Pd4W (I4/m, #87)
functional: LDA
density of states within about 0.4 eV of the Fermi level: 0.712 states/eV per atom